Q: What does r2SCAN give for cubic Hf3ZrO (Pm-3m, cubic)?
A: The lattice constant a is 4.508 Å.

Q: What does PBEsol give for Ge5Si3C6 (Cm)?
A: The lattice constant a is 5.539 Å, the lattice constant b is 3.198 Å and the lattice constant c is 19.98 Å.

Task: estimate the HSE06 result for spinel CdIn2O4 (Fd-3m).
Answer: lattice constant a 9.190 Å, density 6.950 g/cm³, mean distance to the nearest neighbour 2.185 Å and mean distance from In to its 6 nearest neighbours 2.182 Å
In the lab, it shows a = 9.167 Å (spinel) and a density of 6.92 g/cm³ (spinel, powder).

Q: What does r2SCAN give for hafnium replacing niobium (Hf_Nb) in hexagonal TiNbGaC (P-6m2, hexagonal) (site fraction 1/8)?
A: The lattice constant a is 3.098 Å, the lattice constant c is 13.54 Å, the mean distance from the doped site to its 3 nearest neighbours is 2.245 Å and the change in volume per atom is 0.816 %.

Task: estimate the r2SCAN result for lead replacing molybdenum (Pb_Mo) in beta-MoB2 (site fraction 1/8).
Answer: lattice constant a 3.027 Å, lattice constant c 21.58 Å, mean distance from the doped site to its 10 nearest neighbours 2.559 Å and change in volume per atom 4.300 %

Q: What does PBEsol give for monoclinic Co2Pt2Ni3 (C2/m, monoclinic)?
A: The lattice constant a is 4.508 Å, the lattice constant b is 2.607 Å, the lattice constant c is 14.48 Å, the density is 13.43 g/cm³, the mean distance to the nearest neighbour is 2.487 Å and the mean distance from Co to its 12 nearest neighbours is 2.570 Å.

Task: estimate the PBEsol result for a (111) film of TaRh3 (about 11 Å thick).
Answer: lattice constant a 5.439 Å, mean distance to the nearest neighbour 2.634 Å and height between the outermost atoms 8.797 Å

Q: What does PBEsol give for monoclinic FePtTe4 (P2/m, monoclinic)?
A: The lattice constant a is 5.317 Å, the lattice constant b is 3.860 Å, the lattice constant c is 6.764 Å, the density is 9.106 g/cm³, the mean distance to the nearest neighbour is 2.562 Å and the mean distance from Pt to its 6 nearest neighbours is 2.682 Å.

Task: estimate the r2SCAN result for Nb2W2Ge3Si5 (Pmm2).
Answer: lattice constant a 4.643 Å, lattice constant b 4.646 Å and lattice constant c 8.109 Å

Task: estimate the PBEsol result for cubic Ti2VIr (Fm-3m, cubic).
Answer: lattice constant a 6.133 Å, density 9.756 g/cm³, mean distance to the nearest neighbour 2.656 Å and mean distance from V to its 8 nearest neighbours 2.656 Å

Task: estimate the r2SCAN result for tantalum replacing scandium (Ta_Sc) in rocksalt ScS (Fm-3m, cubic) (site fraction 1/16).
Answer: lattice constant a 5.193 Å, mean distance from the doped site to its 6 nearest neighbours 2.573 Å and change in volume per atom -0.925 %

Task: estimate the r2SCAN result for hafnium replacing titanium (Hf_Ti) (next to 4 Cu and 4 Ru) in orthorhombic Ti4Ru3Cu (Pmmm, orthorhombic) (site fraction 1/16).
Answer: lattice constant a 3.077 Å, lattice constant b 4.340 Å, lattice constant c 8.706 Å, mean distance from the doped site to its 8 nearest neighbours 2.725 Å and change in volume per atom 1.122 %

Task: estimate the r2SCAN result for Br substituting for C in C (Fd-3m) (1 in 54).
Answer: lattice constant a 3.621 Å, mean distance from the doped site to its 4 nearest neighbours 1.945 Å and change in volume per atom 5.220 %

Q: What does r2SCAN+D3(BJ) give for trigonal ordered Sn0.5Ge0.5S0.75Se1.25 (P3m1, trigonal)?
A: The lattice constant a is 3.649 Å and the lattice constant c is 24.25 Å.

Task: estimate the PBEsol result for gallium replacing lead (Ga_Pb) (site 3 of 4) in rhombohedral Pb4SnS5 (R-3m, rhombohedral) (Ga doping level: 6.25%).
Answer: lattice constant a 4.127 Å, lattice constant c 50.65 Å, mean distance from the doped site to its 6 nearest neighbours 2.860 Å and change in volume per atom -1.511 %

Q: What does r2SCAN give for Hg substituting for In in Nb3In (Pm-3n) (1 in 8)?
A: The lattice constant a is 5.303 Å, the mean distance from the doped site to its 12 nearest neighbours is 2.969 Å and the change in volume per atom is -0.199 %.

Q: What does r2SCAN give for lithium replacing silicon (Li_Si) (site 1 of 2) in orthorhombic SiO2 (P2_12_12_1, orthorhombic) (site fraction 1/8)?
A: The lattice constant a is 6.604 Å, the lattice constant b is 7.239 Å, the lattice constant c is 7.159 Å, the mean distance from the doped site to its 4 nearest neighbours is 1.851 Å and the change in volume per atom is -0.609 %.

Task: estimate the r2SCAN result for trigonal Al4N2PAs (P3m1, trigonal).
Answer: lattice constant a 3.524 Å and lattice constant c 11.52 Å

Q: What does r2SCAN give for hexagonal Cu2Si (P-62m, hexagonal)?
A: The lattice constant a is 6.901 Å and the lattice constant c is 2.625 Å.

Q: What does r2SCAN give for rhenium replacing aluminum (Re_Al) (site 2 of 3) in hexagonal WAl5 (P6_322, hexagonal) (Re doping level: 10%)?
A: The lattice constant a is 4.809 Å, the lattice constant c is 8.980 Å, the mean distance from the doped site to its 12 nearest neighbours is 2.751 Å and the change in volume per atom is -0.775 %.

Q: What does r2SCAN give for arsenic replacing tellurium (As_Te) (next to 3 Ti) in a sheet of ordered Zr0.25Ti0.75Te2 (site fraction 1/24)?
A: The lattice constant a is 7.705 Å, the height between the outermost atoms is 3.497 Å, the mean distance from the doped site to its 3 nearest neighbours is 2.502 Å and the change in area per atom is 0.067 %.

Task: estimate the r2SCAN result for platinum replacing nickel (Pt_Ni) in tetragonal CoNiCu5 (I4mm, tetragonal) (site fraction 1/5).
Answer: lattice constant a 2.513 Å, lattice constant c 25.22 Å, mean distance from the doped site to its 12 nearest neighbours 2.553 Å and change in volume per atom 1.568 %

Task: estimate the r2SCAN result for phosphorus replacing mercury (P_Hg) in tetragonal Cu2HgSnS4 (I-42m, tetragonal) (site fraction 1/4).
Answer: lattice constant a 5.579 Å, lattice constant c 10.92 Å, mean distance from the doped site to its 4 nearest neighbours 2.437 Å and change in volume per atom -0.639 %

Q: What does r2SCAN give for orthorhombic Pd5Au2Ag (Pbam, orthorhombic)?
A: The lattice constant a is 5.642 Å, the lattice constant b is 11.29 Å and the lattice constant c is 3.972 Å.

Q: What does r2SCAN give for tetragonal TiNi (P4/nmm, tetragonal)?
A: The lattice constant a is 3.087 Å, the lattice constant c is 5.643 Å, the density is 6.580 g/cm³, the mean distance to the nearest neighbour is 2.482 Å and the mean distance from Ti to its 14 nearest neighbours is 2.812 Å.
Experiment gives TiNi (phase not stated) a density of 6.45 g/cm³ (near-equiatomic alloy).

Task: estimate the PBEsol result for a (100) film of Sc2AlN3 (~11 Å thick ({211} of the parent cubic lattice)).
Answer: lattice constant a 3.071 Å, lattice constant b 7.518 Å, mean distance to the nearest neighbour 2.024 Å and height between the outermost atoms 9.200 Å

Q: What does r2SCAN give for Ca substituting for La in rhombohedral LaFeO3 (R-3c) (25% Ca)?
A: The lattice constant a is 5.527 Å, the lattice constant c is 13.32 Å, the mean distance from the doped site to its 9 nearest neighbours is 2.644 Å and the change in volume per atom is -3.832 %.

Task: estimate the PBEsol result for a (100) film of BeZn2Te3 (about 8 Å thick ({110} on the underlying cubic axes)).
Answer: lattice constant a 5.925 Å, lattice constant b 12.52 Å, mean distance to the nearest neighbour 2.464 Å and height between the outermost atoms 6.729 Å

Q: What does r2SCAN give for monoclinic LaPd6Cu6 (C2/m, monoclinic)?
A: The lattice constant a is 9.947 Å, the lattice constant b is 8.832 Å and the lattice constant c is 4.993 Å.

Q: What does PBEsol give for Bi substituting for Si in Co3Al3Si (R-3m) (1 in 4)?
A: The lattice constant a is 7.940 Å, the lattice constant c is 4.926 Å, the mean distance from the doped site to its 6 nearest neighbours is 2.572 Å and the change in volume per atom is 3.928 %.

Task: estimate the r2SCAN result for In substituting for Si (next to 2 Nb, 9 Si and 3 Ta) in TaNb2Si6 (C222) (1 in 24).
Answer: lattice constant a 4.813 Å, lattice constant b 8.349 Å, lattice constant c 6.614 Å, mean distance from the doped site to its 14 nearest neighbours 2.915 Å and change in volume per atom 1.840 %

Q: What does r2SCAN give for hexagonal MgCu3Ga2 (P6_3/mmc, hexagonal)?
A: The lattice constant a is 4.152 Å and the lattice constant c is 11.37 Å.